V₂NbSi₆ (space group C222, #21) by HISS => cell volume per atom 13 Å3/atom
Mg₃LiRbO₄ (space group Cm, #8) by r²SCAN => cell volume per atom 13 Å3/atom
ordered Fe₂As₀.₅P₀.₅ (space group Imma, #74) by PBEsol (remark: not the ground state; doubtful: it relaxed to a cell whose proportions differ from the given one's by over 8%) => cell volume per atom 11 Å3/atom
ruthenium monosilicide (space group Pnma, #62) by optB88-vdW => cell volume per atom 14 Å3/atom
W₆Ti (space group R3̄m, #166) by HSE06 => cell volume per atom 16 Å3/atom
Na2Ag3Br5 (space group C2/m) by PBEsol => cell volume per atom 24 Å3/atom
Zn₇Zr (space group Fm3̄m, #225) by PBEsol => cell volume per atom 16 Å3/atom
TiBi₂PbO₆ (space group R3, #146) by HSE06 => cell volume per atom 16 Å3/atom
RuNbTa₂ (space group P4/mmm, #123), ε_biax = -0.75% in the (100) plane by HSE06 => cell volume per atom 16 Å3/atom
NaC₂S₂ (space group C2/m, #12) by LDA => cell volume per atom 18 Å3/atom
Ag₄Ti₅ScIn₂ (space group I4/mmm, #139) by SevenNet-0 (machine-learned potential) => cell volume per atom 19 Å3/atom
CsTaOBrCl3 (space group P1) by rVV10 => cell volume per atom 27 Å3/atom
Sn₂Al₄TeS (space group I4̄, #82) by PBEsol => cell volume per atom 27 Å3/atom
PbCdCu₂S₂Se₂ (space group Fmm2, #42) by SevenNet-l3i5 (machine-learned potential) => cell volume per atom 24 Å3/atom
AuTi₇ (space group P4/mmm, #123) by GFN1-xTB (tight binding) => cell volume per atom 17 Å3/atom
CdBaSe₂ (space group P6₃/mmc, #194) by HSE06 => cell volume per atom 29 Å3/atom
ordered Ta₀.₂₅Nb₀.₇₅Ga (space group Cm, #8) by PET-MAD-S 1.6 (machine-learned potential) => cell volume per atom 16 Å3/atom
Cu₅Ta (space group P4/mmm, #123) by PET-MAD-S 1.6 (machine-learned potential) (remark: doubtful: it relaxed to a cell whose proportions differ from the given one's by over 8%) => cell volume per atom 13 Å3/atom
PbBeGe₂P₄ (space group I4̄, #82) by MS0 => cell volume per atom 21 Å3/atom
Ga3NPSb (space group P3m1), at 6 GPa by r²SCAN => cell volume per atom 18 Å3/atom
Nb₂Ta₄C₅N (space group Cm, #8) by SevenNet-l3i5 (machine-learned potential) => cell volume per atom 12 Å3/atom
Ga4AlN2P3 (space group R3m) by HSE06 => cell volume per atom 17 Å3/atom
Ca5Sb2OTe (space group P4/mmm) by r²SCAN => cell volume per atom 27 Å3/atom
CdMgSTe (space group P3m1, #156) by SevenNet-l3i5 (machine-learned potential) => cell volume per atom 30 Å3/atom